{"formula": "gas-phase reaction Nb(CH3)3Cl2 → Nb(CH2)(CH3)Cl2 + CH4", "xc": "ωB97M(2)//PBE0-D3(BJ)", "remark": "the same calculation in ωB97M-V missed its lab check on main-group barriers", "activation enthalpy of an individual reaction step at 298 K [kJ mol⁻¹]": 141.0}
{"formula": "surface-bound SiH2Br2 on silicon-terminated NbSi2(10-12)", "xc": "rev-vdW-DF2", "remark": "some starts fell apart, so it may be short-lived", "vibrational zero-point energy change accompanying adsorption [eV]": -0.05, "net Bader charge of the adsorbate [e]": -0.66, "adsorbate-induced work function change, one adsorbate per 1.53 nm² [eV]": 0.10, "maximum harmonic vibrational wavenumber of the adsorbate [cm^-1]": 1440}
{"formula": "a (001) superlattice of rutile TiO2 and HfO2", "case": "1 and 3 cation planes in turn, stress-free, space group Cmmm, the ideal rutile cell's axes a ≤ b", "xc": "r²SCAN+rVV10", "remark": "not checked against measurements; from finite fields, so perhaps 2-3% low", "ε_∞ along a": 4.61, "ε_∞ along b": 4.61, "c-axis electronic dielectric constant": 5.22}
{"formula": "a-InGaZnO (In:Ga:Zn = 5:1:3)", "case": "O atom (bonded to 3 In and 1 Zn at 2.06 to 2.46 Å), melt-quench model no. 3, without defects", "xc": "r²SCAN with semicore states", "remark": "such values missed their lab check; a learned potential made the glass", "¹⁷O QCC (C_Q) [MHz]": 3.40}
{"formula": "dissociative electron capture by gaseous ZrCl3(NH2) to give ZrCl2(NH2)⁻ and atomic chlorine", "xc": "CCSD(T)//ωB97X-D3(BJ)", "remark": "not checked against measurements", "thermochemical threshold at 0 K [eV]": 3.93}
{"formula": "diamond cubic Si", "sg": "Fd-3m", "case": "Pt on Si's site, net spin 0 μB at charge +2 and 1 μB at charge +1", "xc": "r²SCAN + one-dimensional multiphonon theory with HSE06 coupling", "remark": "one charge would lose its carrier to a band; from an extrapolated curve; such values missed their lab check badly, and real capture can be far faster", "σ_p(T = 300 K) for direct multiphonon capture of a hole at a defect of charge +1 [cm²]": 2.3e-17}
{"formula": "complex formation step NH3 + [Co(NH3)5(H2O)]³⁺ ⇌ [Co(NH3)6]³⁺ + H2O in aqueous medium", "xc": "r²SCAN-D4/SMD//B3LYP-D4 with no outer waters", "remark": "the same calculation in ωB97M-V/SMD missed its lab check; the method's mean absolute error on like measurements is 8.8 log units", "log K for binding at 25 °C": 8.4}
{"formula": "AlN(0001) with 0.75 ML NH2 + 0.25 ML NH3 on the surface Al atoms", "case": "reaction N-H* + Hf(NMe2)4 → N-Hf(NMe2)3* + HNMe2 (Hf(NMe2)4 = tetrakis(dimethylamido)hafnium), supercell area of 1.00 nm²", "xc": "optB88-vdW//r²SCAN+rVV10", "remark": "r2SCAN+rVV10 missed its lab check on barriers; crowded by its periodic images; the polar slab has an unscreened field", "activation barrier relative to the adsorbed state [eV]": 0.77, "ΔE‡ relative to the separated reactants [eV]": -0.21}
{"formula": "vapor-phase conversion of PtCl2(CO) into Pt(SiH2Cl)Cl3(CO) via SiH2Cl2 oxidative addition", "xc": "PBE0-D3(BJ)//ωB97X-D3(BJ)", "remark": "the same calculation in ωB97M-V missed its lab check on activation energies; part of the path wasn't followed, so the barrier may be higher", "ΔH‡(298 K) from separated reactants on the singlet surface [kJ mol⁻¹]": -25.1}
{"formula": "Pd/Si-terminated Fe2P-type Pd2Si(0001) with one adsorbed Cl atom per cell", "case": "cut with its top layer 1.75 Å above the next (Pd/Si) layer, termination variant 1, 145 Å² surface cell", "xc": "r²SCAN + Boltzmann transport", "remark": "this method missed its lab check on pure metals", "diffuse scattering fraction 1 - p (0 for specular scattering)": 0.303, "Δρ·d per surface, thick-film limit [μΩ cm nm]": 15.13, "effective diffuse-scattering area per defect [Å²]": 35.2, "Δ(ρt) relative to the clean surface, per defect per nm² [μΩ cm nm]": 17.53}
{"formula": "the gas-phase dissociative electron attachment e⁻ + P(OEt)3 → P(OEt)2 + OEt⁻", "xc": "r²SCAN-D4//ωB97X-D3(BJ)", "remark": "not checked against measurements", "thermochemical threshold at 0 K [eV]": 2.14}
{"formula": "the reaction WO2Cl2* + SiH3* → WO2Cl* + SiH3Cl* on W(110)", "xc": "harmonic transition-state theory on RPBE//rev-vdW-DF2", "log10 of the reverse rate constant in s⁻¹ at 300 °C, per site at unit coverages": 2.3}
{"formula": "(111) surface of iridium with 25% of its fcc hollows occupied by oxygen in a 2×2 superstructure", "case": "C atom (bonded to 3 H and C; 2.4 Å above the adsorbate-free surface's top heavy atom) of intact adsorbed C2H6, adsorption density 0.98 nm⁻²", "xc": "PBEsol ΔSCF on r²SCAN+rVV10 geometries", "E_B(C 1s) (E_F = 0, calibrated to one experimental line) [eV]": 283.85}
{"formula": "cubic Pt3Bi2Se2", "sg": "#199", "case": "r2SCAN-relaxed structure", "xc": "PBEsol", "⟨v_F⟩ [×10⁵ m/s]": 6.30}
{"formula": "polar orthorhombic (Pca21) ZrO2 with Se on 6.25% of the anion sites", "case": "stress-free, Zr32O60Se4 cell, single domain, axis 1 the long one and 3 along the polarization as counted from fluorite", "xc": "LDA", "remark": "not checked against measurements", "e33 piezoelectric coefficient [C/m²]": -2.15, "e31 piezoelectric coefficient [C/m²]": -0.96, "e32 piezoelectric coefficient [C/m²]": -1.06, "e15 piezoelectric coefficient [C/m²]": -0.11, "e24 piezoelectric coefficient [C/m²]": 0.28}
{"formula": "gas-phase DEA channel BH3(thf) + e⁻ → H⁻ + BH2(thf)", "case": "thf: tetrahydrofuran", "xc": "B2GP-PLYP-D3(BJ)//ωB97X-D3(BJ)", "remark": "not checked against measurements", "thermochemical threshold at 0 K [eV]": 3.74}
{"formula": "(101) surface of α-cristobalite SiO2 with 4.9 NH2 groups per nm²", "case": "band of the bend of NH bonded to two Si (one mode per cell) at the reacting site after the step N-H* + SiMe3(NMe2) → N-SiMe3* + HNMe2, simulation cell of 1.6 nm²", "xc": "PBEsol", "remark": "not checked against measurements; one of several forms of this termination; the product may have lower forms; rough, from few k-points", "in-plane infrared intensity I_x + I_y per cell [km/mol]": 18}
{"formula": "surface reaction SiH3OC(CH3)(CHC(CH3)(O))(ads) → acac(ads) + SiH3(ads) on CsCl-type RuSi(110) with Ru/Si termination", "case": "acac: acetylacetonate", "xc": "harmonic transition-state theory on rev-vdW-DF2", "remark": "this method missed its lab check on barriers; it probably has a faster way to split", "log10 of the reverse rate constant in s⁻¹ at 300 °C, per site at unit coverages": 7.1, "log10 of the reaction probability per gas-surface collision at 300 °C": 0.0}
{"formula": "bare (111)-oriented Cu2O surface", "case": "ordered monolayer of the thiol C11H25NS (R-SH → RS* + H*, R = 11-aminoundecyl, H* on a surface anion), coverage 3.23 molecules nm⁻², 1 per surface cell", "xc": "r²SCAN+rVV10 on rev-vdW-DF2 geometries", "remark": "not checked against measurements; a non-stoichiometric surface may be more stable; includes a rearrangement of the surface", "reaction energy per molecule relative to the uncoated surface and gas-phase molecules (negative = favorable) [eV]": -2.78}
{"formula": "reaction CN* → C* + N* on Si-terminated tetragonal WSi2(112)", "xc": "harmonic transition-state theory on RPBE//rev-vdW-DF2", "remark": "a much lower path may exist", "lg(k_fwd/s⁻¹) at 200 °C": -16.3, "lg(k_fwd/s⁻¹) at 300 °C": -11.5, "lg(k_fwd/s⁻¹) at 400 °C": -8.2}
{"formula": "bare Cu(110) surface", "case": "butanethiol adsorbed, supercell area of 1.08 nm²", "xc": "rev-vdW-DF2//r²SCAN+rVV10", "remark": "this method missed its lab check on desorption", "ΔE_ads for the molecularly adsorbed state (negative = stable) [eV]": -1.06}
{"formula": "free-standing h-BN monolayer with one hexagonal ring removed and its 6 rim atoms each terminated with one H, plus one K adatom", "case": "adsorption minimum, periodically repeated 72-atom sheet", "xc": "HSE06+rVV10 on r²SCAN+rVV10 geometries", "E_HOMO vs. vacuum level on the side with the atom [eV]": -2.59, "E_LUMO − E_vac (atom side) [eV]": -1.82}
{"formula": "Au", "sg": "Fm-3m", "case": "Ru on Au's site at the top of the slip by 1/6[11-2] on (111)", "xc": "RPBE on r²SCAN geometries", "remark": "not checked against measurements", "ΔE_seg (site adjacent to the fault plane, nearest position, negative = segregation favored) [eV]": 0.115, "E_seg at the most stable site near the fault, negative for binding [eV]": 0.009}
{"formula": "amorphous phase of InGaZnO4 (3 K/ps quench)", "case": "Ga atom (neighbours O at 1.81, 1.88, 1.90 and 1.90 Å; nearest metal Ga at 3.08 Å; 2.2 Å from the defect) at interstitial H (charge 0; as H on metal; nearest metals Zn at 1.7 Å, Ga at 2.2 Å, Ga at 2.7 Å, In at 2.9 Å and Zn at 3.2 Å)", "xc": "r2SCAN", "remark": "a learned potential made the glass; this form is never the stable one in HSE06", "local s spin magnetization inside the PAW sphere [electrons]": -0.004, "p-projected spin density integrated over the atomic PAW sphere [electrons]": -0.005, "n_d↑ − n_d↓ in the atom's PAW sphere [electrons]": 0.003}